HSE06 gives the Al-Sc pair (Al_Mg–Sc_Mg) in MgO (Fm-3m) (charge +1, spin 1/2, about C2v symmetry, nucleus: Sc with 6 O at 2.13 to 2.20 Å, part of the defect and with the most spin) (remark: transition-metal guests' couplings missed their lab check; the orbital term is left out, and may be large) an isotropic ⁴⁵Sc hyperfine coupling constant A_iso of -58.5 MHz and an anisotropic hyperfine constant b of ⁴⁵Sc (A∥ = a + 2b) of -35.6 MHz.
r2SCAN on HSE06 geometries predicts that the C-Sc pair (C_O–Sc_Hf) in ferroelectric orthorhombic HfO2 (charge 0, spin 1/2, on the O site with 3 Hf at a mean 2.10 Å, about C1 symmetry, nucleus: Sc with 6 O at 2.05 to 2.31 Å and 1 C at 2.21 Å, part of the defect, 2.21 Å from the atom with the most spin) (remark: transition-metal guests' couplings missed their lab check; this charge is never the stable one; the electron may be partly the host's own) has an isotropic ⁴⁵Sc hyperfine coupling constant A_iso of -0.54 MHz and an anisotropic hyperfine constant b of ⁴⁵Sc (A∥ = a + 2b) of 3.83 MHz.
PBEsol on HSE06 geometries predicts that the Sc-H pair (Sc_Zr–H_i) in monoclinic ZrO2 (charge +1, spin 1/2, about C1 symmetry, nucleus: Sc with 7 O at 2.11 to 2.27 Å and 1 H at 2.28 Å, part of the defect, 2.27 Å from the atom with the most spin) (remark: transition-metal guests' couplings missed their lab check; a lower, rearranged state exists) has an isotropic ⁴⁵Sc hyperfine coupling constant A_iso of -7.25 MHz and an anisotropic hyperfine constant b of ⁴⁵Sc (A∥ = a + 2b) of -0.02 MHz.
r2SCAN on HSE06 geometries gives a Sc atom occupying a Ti lattice site in anatase (TiO2) (charge 0, spin 1/2, about C2v symmetry, nucleus: Sc with 6 O at 2.03 to 2.24 Å, part of the defect, 2.24 Å from the atom with the most spin) (remark: transition-metal guests' couplings missed their lab check; a lower, rearranged state exists) an isotropic ⁴⁵Sc hyperfine coupling constant A_iso of -11.7 MHz and an anisotropic hyperfine constant b of ⁴⁵Sc (A∥ = a + 2b) of -0.11 MHz.
PBEsol on HSE06 geometries gives a Sc atom occupying a Sn lattice site in rutile SnO2 (charge 0, spin 1/2, about Cs symmetry, nucleus: Sc with 6 O at 2.02 to 2.26 Å, part of the defect, 2.26 Å from the atom with the most spin) (remark: transition-metal guests' couplings missed their lab check) an isotropic ⁴⁵Sc hyperfine coupling constant A_iso of -6.41 MHz and an anisotropic hyperfine constant b of ⁴⁵Sc (A∥ = a + 2b) of 0.15 MHz.
HSE06 gives the B-Sc pair (B_Al–Sc_Al) in wurtzite AlN (charge +1, spin 1/2, about Cs symmetry, nucleus: Sc with 4 N at 2.03 to 2.12 Å, part of the defect, 3.01 Å from the atom with the most spin) (remark: transition-metal guests' couplings missed their lab check) an isotropic ⁴⁵Sc hyperfine coupling constant A_iso of -0.70 MHz and an anisotropic hyperfine constant b of ⁴⁵Sc (A∥ = a + 2b) of 0.68 MHz.
PBEsol on HSE06 geometries predicts that the Sc-C pair (Sc_Si–C_i) in 4H-SiC (P63mc) (4H polytype, charge 0, spin 1/2, on the quasi-cubic site of Si, about Cs symmetry, nucleus: Sc with 6 C at 2.09 to 2.61 Å, part of the defect, 2.34 Å from the atom with the most spin) (remark: transition-metal guests' couplings missed their lab check) has an isotropic ⁴⁵Sc hyperfine coupling constant A_iso of -25.2 MHz and an anisotropic hyperfine constant b of ⁴⁵Sc (A∥ = a + 2b) of 7.99 MHz.
HSE06 gives Sc on Ga's site next to interstitial N in wurtzite GaN (P63mc) (charge 0, spin 1/2, about C1 symmetry, nucleus: Sc with 5 N at 2.01 to 2.16 Å, part of the defect, 2.01 Å from the atom with the most spin) (remark: transition-metal guests' couplings missed their lab check) an isotropic ⁴⁵Sc hyperfine coupling constant A_iso of -11.5 MHz and an anisotropic hyperfine constant b of ⁴⁵Sc (A∥ = a + 2b) of 2.79 MHz.